SOGGA run on Zr2HfN3 (Immm) finished: E_f = -1.98 eV atom⁻¹
HSE06 run on Ta2W2Ti (I4mm) finished: E_f = 0.02 eV atom⁻¹